Calculations on a (110) slab of V3Au2 [I4/mmm] (slab thickness = 4.3 Å) with r2SCAN meta-GGA yield a density of states within about 0.2 eV of the Fermi level of 0.841 states/eV per atom.
Calculations on an ultrathin sheet of PtV2Te6 [C2/m] (1-layer) with r²SCAN+D3(BJ) yield a density of states within about 0.2 eV of the Fermi level of 0.448 states/eV per atom, a spin polarisation near the Fermi level of 48.79 % and a largest spin moment on one atom of 1.729 μB.
With DFT-LDA, we obtain for a (11-20) slab of BaSrIrGa [R3m] (slab thickness = 8.7 Å) a density of states within about 0.2 eV of the Fermi level of 0.725 states/eV per atom.
Calculations on the (110) surface of Mg3HfNi4 [P4/mmm] (8.7 Å film) with DFT (PBEsol) yield a density of states within about 0.2 eV of the Fermi level of 0.577 states/eV per atom.
Calculations on the (110) surface of MgY2Au [P4/mmm] (7.8 Å film) with mBEEF yield a density of states within about 0.2 eV of the Fermi level of 0.923 states/eV per atom.
With PBEsol+SOC, we obtain for Fe7Co2 [P-3m1] a density of states within about 0.2 eV of the Fermi level of 0.663 states/eV per atom, a largest spin moment on one atom of 2.545 μB and a largest orbital moment on one atom, in size of 0.075 μB.
With HSE06 hybrid DFT, we obtain for a (110) slab of BaSrIn [F-43m] (slab thickness = 8.6 Å) a density of states within about 0.2 eV of the Fermi level of 1.267 states/eV per atom.
With HSEsol, we obtain for a (110) slab of Y3Ru2Zn [P4/mmm] (slab thickness = 4.8 Å) (remark: doubtful) a density of states within about 0.2 eV of the Fermi level of 0.604 states/eV per atom.
With r2SCAN meta-GGA, we obtain for a (100) slab of CaAu2GaAl [I-4m2] (slab thickness = 8.3 Å) a density of states within about 0.2 eV of the Fermi level of 0.538 states/eV per atom.
With DFT (PBEsol), we obtain for MgNbPt2 [P4/mmm] a density of states within about 0.2 eV of the Fermi level of 0.386 states/eV per atom, a shear modulus (Hill average) of 96.71 GPa, a Young's modulus (Hill average) of 245.3 GPa, an elastic constant C11 of 340.9 GPa, an elastic constant C12 of 73.11 GPa and an elastic constant C13 of 129.6 GPa.
Calculations on the (110) surface of RuNi4Al5 [P4/mmm] (8.2 Å film) with r²SCAN+rVV10 yield a density of states within about 0.2 eV of the Fermi level of 0.545 states/eV per atom.
Calculations on In8Se [I4/mmm] with r²SCAN+SOC yield a density of states within about 0.2 eV of the Fermi level of 0.440 states/eV per atom.